| Compound | Space group | Theory | Mass per unit volume [g/cc] | Formation energy with respect to competing phases [meV per atom] | N(E_F) [per eV per atom] |
|---|---|---|---|---|---|
| YSiH | Pnma | r²SCAN | 4.37 | 26 | 0.15 |